Calculated properties

HISS predicts that oxygen interstitial near the heterointerface of an amorphous Al2O3 film on amorphous SiO2 (0.9 Å into the amorphous Al2O3 from interface 2, bonded to 4 Al at charge +2, bonded to 4 Al at charge -2) (remark: one site in one model; a metastable level in HSE06; the glass itself may hold the carrier; the defect moves or rebonds away from this site; not converged with the cell's size; the same calculation in HSE06 missed its lab check) has a transition level above valence band of amorphous Al2O3 (+1/0) of 0.66 eV.